DFT results

Br6CaCsTm (No. 149); r²SCAN+rVV10; number of electrons in occupied 5p states per Cs atom 6.0; occupied Cs 5p band center relative to the valence band maximum -6.14 eV; number of electrons in occupied 5d states per Tm atom 1.7; number of electrons in occupied 4p states per Br atom 5.6; occupied Br 4p band center relative to the valence band maximum -0.89 eV
chi-phase Re24Sc5; r2SCAN; plasma frequency 1.66 eV; root-mean-square Fermi velocity 1.86 ×10⁵ m/s; resistivity–mean free path product (ρλ) 36.0 ×10⁻¹⁶ Ω m²
BiGe3Sc8Te4 (No. 166); r2SCAN; heat of formation -1.16 eV/atom
Au3SiSn2 (No. 15); r2SCAN; computed band-gap energy (incl. SOC) 0.00 eV
C32H26N2 (No. 2); r²SCAN+rVV10 shifted to the HSE06 gap; zero-frequency electronic refractive index 1.87; clamped-ion dielectric permittivity ε(∞) 3.51; n at 589 nm 1.97; long-wavelength refractive-index anisotropy 0.304; birefringence (λ = 589 nm) 0.441; V-number 9.5
BNi4Sr (No. 191); r2SCAN; heat of formation -0.17 eV/atom
CoRu2W (No. 123); r2SCAN; absorption cross section per unit volume of a small sphere in water from 400 to 700 nm 6.7 μm²/μm³; absorption cross section per unit volume of a small sphere in water from 700 to 1350 nm 2.3 μm²/μm³
KRb3Te6U2 (No. 12); r²SCAN+rVV10; heat of formation -1.20 eV/atom
Mn4Ni15Sb (P4/mmm); r2SCAN; ρλ product along the least favorable axis 21.2 ×10⁻¹⁶ Ω m²; spin polarization of the current 66 %
Cr2Ni9Ga (P4/mmm); r2SCAN; unscreened Drude ħω_p 3.01 eV; lowest bare plasma energy over all polarisations 2.41 eV; lowest plasmon frequency 12.62 eV; localized surface plasmon resonance quality factor −ε1/ε2 at 633 nm 0.41; total solar absorptance of an opaque surface 32 %; T_vis of a 10 nm film 14 %
CuS2Se2V2 (No. 216); r2SCAN; mean net atomic charge of Cu from Bader analysis 0.54 e; mean net atomic charge of V from Bader analysis 1.47 e; mean net atomic charge of Se from Bader analysis -0.77 e; mean net atomic charge of S from Bader analysis -0.97 e
ZnGaCr4Se8 (F-43m); r2SCAN; C11 96.1 GPa; C12 56.1 GPa; C44 40.7 GPa
Ag2CdCl6 (No. 14); r²SCAN+rVV10; E_above_hull 24 meV per atom; cohesive energy Ec 2.56 eV/atom; density ρ 4.18 g/cc
As4Ba2PaSc (No. 10); r²SCAN shifted to the HSE06 gap + spin-orbit coupling; refractive index at 589 nm in a direction 53° from the a axis 3.26; refractive index nb at 589 nm 3.56; index of refraction at 589 nm for light polarized 35° from the c-axis 3.78
Ba2CoO6Ru (No. 12); r²SCAN+U shifted to the HSE06 gap; zero-frequency electronic refractive index 2.46; clamped-ion dielectric permittivity ε(∞) 6.04; n at 589 nm 2.79; long-wavelength refractive-index anisotropy 0.341; birefringence (λ = 589 nm) 0.794; direct absorption onset at α = 1 μm⁻¹ 2.42 eV
CuO3RaSr (No. 12); r2SCAN; conduction-band effective mass 1.50 m_0
Pt6TiZn (No. 123); r2SCAN; modulus of rigidity 97.7 GPa; E-modulus 259 GPa; Poisson's ratio σ 0.32; density ρ 17.9 g/cc; incompressibility K 247 GPa; universal anisotropy 0.24
As4Cu2La3Zn2 (No. 164); r2SCAN; ρλ product along the least favorable axis 33.5 ×10⁻¹⁶ Ω m²
(NH3)2·H2O (No. 14); r²SCAN+rVV10; shortest H–O bond length 1.00 angstrom; shortest N–H bond length 1.02 angstrom
GeNbY (No. 139); r2SCAN; shortest Nb–Ge bond length 2.80 angstrom; shortest Y–Ge bond length 2.94 angstrom
Bi2SY3 (No. 164); r²SCAN+rVV10; computed electronic band gap 0.00 eV
Au3Ga5Sr (No. 63); r2SCAN; density of states at the Fermi level with spin-orbit coupling 0.27 per eV per atom
SeSiY2 (No. 15); r2SCAN; heat of formation -1.52 eV/atom
In2K2MnO6 (No. 12); r²SCAN+U shifted to the HSE06 gap; zero-frequency electronic refractive index 1.95; clamped-ion dielectric permittivity ε(∞) 3.79; n at 589 nm 2.01; long-wavelength refractive-index anisotropy 0.164; birefringence (λ = 589 nm) 0.194; V-number 19